First-principles data

CsCl-type LaIn, neutral La-on-In antisite defect, 32-site supercell; r²SCAN; N(E) within ~0.4 eV of EF: 0.727 states/eV per atom